BiInNa₂ (P4/mmm, #123) was studied in r2SCAN, where its net spin moment equals 0.00 μB per atom.

Within r2SCAN, Fe3Br2Cl6 (P1) is found to have a net spin moment of 0.55 μB per atom.

SnCa₂O₄ (Pbam, #55) was studied in PBE, where its net spin moment equals 0.00 μB per atom.

Ga₆RuY₂ (Fm-3m, #225) was studied in PBE, where its net spin moment equals 0.00 μB per atom.

PbGe₇Te₈ (R3m, #160) was studied in r2SCAN+rVV10, where its net spin moment equals 0.00 μB per atom.

Ag₄Lu₄O₉ (Pm, #6) was studied in r2SCAN, where its net spin moment equals 0.00 μB per atom.

SrAlPbH (P4/nmm) was studied in r2SCANh, where its net spin moment equals 0.00 μB per atom.

Within r2SCAN+rVV10, BiKCs₂Cl₆ (P2₁/c, #14) is found to have a net spin moment of 0.00 μB per atom.

K₂CsBr₃ (Cmcm, #63) was studied in r2SCAN+rVV10, where its net spin moment equals 0.00 μB per atom.

rhombohedral BiAlO3 (R3c) was studied in r2SCANh, where its net spin moment equals 0.00 μB per atom.

TaPbSe₂ (P-6m2, #187) was studied in r2SCAN, where its net spin moment equals 0.00 μB per atom.

RuBa₂P (P4/nmm, #129) was studied in r2SCAN, where its net spin moment equals 0.14 μB per atom.

Within PBE, MoVLiO₆ (Cc, #9) is found to have a net spin moment of 0.00 μB per atom.

Within r2SCAN, W₄NaKO₁₂ (P4/mmm, #123) is found to have a net spin moment of 0.00 μB per atom.

Within r2SCAN+U+rVV10, CrXeF₆ (P2₁/c, #14) is found to have a net spin moment of 0.00 μB per atom.

Within r2SCAN, SrPdB2O5 (C2) is found to have a net spin moment of 0.00 μB per atom.

Within r2SCAN, OsV₅Si₂ (P-4m2, #115) is found to have a net spin moment of 0.00 μB per atom.

IrW₃ (P6₃/mmc, #194) was studied in r2SCAN, where its net spin moment equals 0.00 μB per atom.

Yb₂AsI (P6₃/mmc, #194) was studied in r2SCAN, where its net spin moment equals 0.00 μB per atom.

FeOCl (P4/nmm, #129) was studied in r2SCAN+U+rVV10, where its net spin moment equals 0.00 μB per atom.

Al₃Ca₃Sr₂ (I4cm, #108) was studied in r2SCAN, where its net spin moment equals 0.04 μB per atom.

Within r2SCAN+rVV10, Cs₃P₂Br₉ (R3m, #160) is found to have a net spin moment of 0.00 μB per atom.

GaBe₂CuSe₄ (I-42m, #121) was studied in r2SCANh, where its net spin moment equals 0.00 μB per atom.

Sc₂MgO₄ (Cmc2₁, #36) was studied in PBE, where its net spin moment equals 0.00 μB per atom.

Na2Cu2TeO6 (C2/m) was studied in PBE, where its net spin moment equals 0.00 μB per atom.

Within r2SCAN+rVV10, Cs2CrTiCl6 (C2/m) (remark: the magnetic order is undecided) is found to have a net spin moment of 0.00 μB per atom.

Within r2SCAN, NbInSr₂O₆ (P2₁/c, #14) is found to have a net spin moment of 0.00 μB per atom.

MnAgTe₂ (Fd-3m, #227) was studied in r2SCAN+rVV10, where its net spin moment equals 1.00 μB per atom.

SnCs₄SeCl₄ (C2/m, #12) was studied in r2SCAN+rVV10, where its net spin moment equals 0.00 μB per atom.

Within r2SCAN+U+rVV10, UMnO₄ (Imma, #74) is found to have a net spin moment of 0.83 μB per atom.

LuNaO₂ (R3m, #160) was studied in HSE06, where its net spin moment equals 0.00 μB per atom.

Within r2SCAN+rVV10, AgBiI4 (P2/m) is found to have a net spin moment of 0.00 μB per atom.